At the r²SCAN+rVV10//rev-vdW-DF2 level, the Rh adatom on Zn/Rh(111) at a precoverage of 11.9 Zn per nm² (lateral cell area: 1.01 nm²) (remark: the same calculation in rev-vdW-DF2 missed its lab check on clean surfaces; the slab's lower magnetic state isn't used) shows a formation energy relative to Rh(s) of 0.16 eV and a change in E$_{ads}$ with respect to the pristine surface (positive = less strongly bound) of -1.45 eV.

At the r²SCAN+rVV10//rev-vdW-DF2 level, TaCp(NH) adsorbed on N-terminated ε-TaN(10-11) (remark: the same calculation in rev-vdW-DF2 missed its lab check) shows an energy of formation from Ta(s), CH$_4$(g), NH$_3$(g) and H$_2$(g) of 2.78 eV.

According to r²SCAN+rVV10//rev-vdW-DF2, AlH(dmap) adsorbed on Al-terminated Ni2Al3(10-11) (dmap: 1-dimethylamino-2-propoxide) (remark: the same calculation in rev-vdW-DF2 missed its lab check) has an E$_{form}$ (ref. Al(s), CH$_4$(g), H$_2$O(g), NH$_3$(g), H$_2$(g)) of 2.11 eV.

At the hybrid DFT (HSE06) level, a near-interface Si vacancy, HfO$_2$/SiO$_2$ on (001) Si$_{0.75}$Ge$_{0.25}$ strained to the Si lattice (3.1 Å into the Si0.75Ge0.25 from interface 4, the lower (001) face of Si0.75Ge0.25 against SiO2, at a site bonded to 2 Ge + 2 Si, Fermi level at the VBM of Si0.75Ge0.25, against Si) (remark: one site in one model; a nearby site is lower; a lower state of another sort isn't counted; not checked against measurements) shows a formation energy (q = 0) of 3.63 eV.

At the optB88-vdW//rev-vdW-DF2 level, CH$_2$OH adsorbed at the Si-terminated ZrSi$_2$(021) surface, indexed with c < a < b (remark: the same calculation in rev-vdW-DF2 missed its lab check) shows a formation energy E$_f$ with respect to gaseous CH$_4$, H$_2$O and H$_2$ of 0.27 eV.

At the hybrid DFT (HSE06) level, In-for-P substitution near the interface of pseudomorphic In$_{0.5}$Ga$_{0.5}$As on InP(001) (8.1 Å into the InP from interface 1, at a site bonded to 4 In, Fermi level at the VBM of In0.5Ga0.5As, against tetragonal In and black P) (remark: one site in one model; not converged with the cell's size; a hybrid's energy for a metal is a doubtful reference; not checked against measurements) shows a formation energy (q = +2) of 3.10 eV.

According to hybrid DFT (HSE06), tin substituting for gallium near the interface of amorphous Al$_2$O$_3$ on amorphous InGa$_3$Zn$_2$O$_8$ (0.7 Å into the amorphous InGa3Zn2O8 from interface 1, at a site bonded to 4 O, Fermi level at the VBM of amorphous InGa3Zn2O8, against grey Sn and α-Ga) (remark: one site in one model; includes a wider rearrangement of the stack; not converged with the cell's size; a hybrid's energy for a metal is a doubtful reference; not checked against measurements) has a formation energy (q = -1) of 4.32 eV.

According to RPBE//rev-vdW-DF2, Cu(CF3C(O)CC(CF3)O)(cod) adsorbed on Al/Cu-terminated η2-CuAl(001) (axes b < c < a) (cod: 1,5-cyclooctadiene) (remark: the same calculation in rev-vdW-DF2 missed its lab check; some starts fell apart, so it may be short-lived) has an E$_{form}$ (ref. Cu(s), CH$_4$(g), H$_2$O(g), HF(g), H$_2$(g)) of 20.56 eV.

At the rev-vdW-DF2 level, CF on Ru(0001) with 3.9 preadsorbed CN per nm² (lateral cell area: 1.02 nm²) (remark: this method missed its lab check on clean surfaces) shows a formation energy E$_f$ with respect to gaseous CH$_4$, HF and H$_2$ of 1.32 eV and a change in E$_{ads}$ with respect to the pristine surface (positive = less strongly bound) of 0.28 eV.

According to optB88-vdW//rev-vdW-DF2, Hf(MeCp)2 adsorbed on Hf/N-terminated HfN(100) (remark: the same calculation in rev-vdW-DF2 missed its lab check) has a formation energy E$_f$ with respect to solid hafnium and gaseous CH$_4$ and H$_2$ of 9.73 eV.

According to rev-vdW-DF2, CHCN adsorbed on Al/Cu-terminated θ-CuAl2(101) (remark: this method missed its lab check) has a formation energy E$_f$ with respect to gaseous CH$_4$, NH$_3$ and H$_2$ of 3.03 eV.

According to optB88-vdW//rev-vdW-DF2, SiH$_3$SiH$_2$ on TaSi$_2$(10$\bar{1}$2) with Si termination and an Cl precoverage of 9.2 per nm² (lateral cell area: 1.53 nm²) (remark: the same calculation in rev-vdW-DF2 missed its lab check on clean surfaces; the surface itself rearranges; the layer rearranges into a higher form than its reference, and a lower one may exist; the layer has a lower arrangement that the search missed; may include a further rebuilding of the surface; the layer is metastable) has an E$_f$ (vs. SiH$_4$(g), H$_2$(g)) of 0.59 eV.

According to DFT (r2SCAN), O_i near the a-ZrO$_2$/a-Al$_2$O$_3$ interface (distance 5.3 Å into a-ZrO$_2$ from interface 1, bonding: 3 Zr (charge +2), 3 Zr (charge -2), E$_F$ = VBM of a-ZrO$_2$, referenced to O$_2$ molecules) (remark: one site in one model; not converged with the cell's size; its depth differs with its charge; not checked against measurements) has a formation energy (q = -2) of 2.56 eV.

At the HISS level, interstitial H near the interface of Al2O3 on cation-terminated In0.5Ga0.5As(001) (4.3 Å into the In0.5Ga0.5As from interface 1, the upper cation-terminated (001) face of In0.5Ga0.5As against Al2O3, bonded to 1 As at charge +1, bonded to 1 Ga at charge -1, Fermi level at the VBM of In0.5Ga0.5As, against H2 molecules) (remark: one site in one model; its depth differs with its charge; not checked against measurements) shows a formation energy (q = +1) of 0.46 eV.

At the rev-vdW-DF2 level, atomic tungsten on the silicon-terminated (112) face of tetragonal WSi$_2$ precovered with iodine at 4.8 atoms/nm² (lateral cell area: 1.24 nm²) (remark: this method missed its lab check on clean surfaces) shows a formation energy relative to W(s) of 0.34 eV and a change in E$_{ads}$ with respect to the pristine surface (positive = less strongly bound) of -1.11 eV.

According to rev-vdW-DF2, Zr(cyclo[C(CH2)CHCHCHCH])(CH3O)(MeCp)(CH3) adsorbed on Al-terminated D023-ZrAl3(110) (remark: this method missed its lab check) has an energy of formation from Zr(s), CH$_4$(g), H$_2$O(g) and H$_2$(g) of 10.13 eV.

According to DFT (r2SCAN), a neutral Mo vacancy (VMo) in Mo$_3$Si (trimolybdenum silicide) (space group Pm$\bar{3}$n) (remark: not checked against measurements) has a formation energy referenced to bulk Mo of 2.22 eV.

According to rev-vdW-DF2, CHOH on Mo(321) with 3.6 preadsorbed N(CH$_3$)$_2$ per nm² (lateral cell area: 1.11 nm²) (remark: this method missed its lab check on clean surfaces; an adsorbed state may be short-lived) has a formation energy E$_f$ with respect to gaseous CH$_4$, H$_2$O and H$_2$ of 1.28 eV and a change in E$_{ads}$ with respect to the pristine surface (positive = less strongly bound) of 0.36 eV.

According to HISS, interstitial H near the interface of HfO2 on GaAs(110) (1.7 Å into the amorphous HfO2 from interface 2, the lower (110) face of GaAs against HfO2, bonded to 1 O at charge +1, bonded to 1 Ga + 1 Hf at charge -1, Fermi level at the VBM of GaAs, against H2 molecules) (remark: one site in one model; its depth differs with its charge; not checked against measurements) has a formation energy (q = -1) of 1.37 eV.

At the DFT (r2SCAN) level, interstitial Cl in amorphous InGaZnO4 of low density (5.24 g/cm³) (at a site where it rests at charge -1 as a chloride ion, with Cl bonded to Zn at 2.39 Å, In at 2.79 Å, Fermi level at the conduction band minimum, against ½Cl2) (remark: a learned potential made the glass; not checked against measurements; one site in one model) shows a defect formation energy, q = -1 of -1.68 eV.

At the HISS level, interstitial O near the Al$_2$O$_3$/Al$_{0.25}$Ga$_{0.75}$N(0001) interface (5.4 Å into the Al0.25Ga0.75N from interface 2, the N face, (000-1), of Al0.25Ga0.75N against Al2O3, bonded to 2 Al + 2 Ga at charge +2, bonded to 2 Al + 1 N at charge 0, Fermi level at the VBM of Al0.25Ga0.75N, against O2 molecules) (remark: one site in one model; not checked against measurements) shows a formation energy (q = 0) of 0.82 eV.

According to DD-PBE0, amorphous indium gallium zinc oxide (In:Ga:Zn = 3:1:1 in atomic ratio) with interstitial oxygen (site in which it sits as a peroxide ion with charge 0, the two O atoms having In neighbours at 2.26, 2.29, 2.31 Å and at 2.27, 2.28 Å respectively, Fermi level at E$_{CBM}$, μ_O = ½E_tot(O$_2$)) (remark: a learned potential made the glass; not checked against measurements, and a related check on crystals missed; one site in one model; includes a lasting rearrangement of the glass) has a defect formation energy, q = -2 of -0.62 eV.

According to r²SCAN+rVV10//rev-vdW-DF2, Mo(NH$_3$)P(PF$_3$)$_2$ adsorbed on the Mo/N-terminated (001) surface of β-Mo$_2$N (remark: the same calculation in rev-vdW-DF2 missed its lab check) has an E$_{form}$ (ref. Mo(s), HF(g), PH$_3$(g), NH$_3$(g), H$_2$(g)) of -9.04 eV.

According to hybrid DFT (HSE06), interstitial O in amorphous In-Ga oxide (In:Ga = 1:1) (at a site where it rests at charge 0 as a peroxide ion, with O bonded to In at 2.26 Å, In at 2.31 Å, In at 2.41 Å, and O bonded to In at 2.16 Å, In at 2.30 Å, Fermi level at the conduction band minimum, against ½O2) (remark: a learned potential made the glass; not checked against measurements, and a related check on crystals missed; a single hole may be bound too weakly; one site in one model; a lower form of another sort isn't counted) has a defect formation energy, q = -1 of 0.43 eV.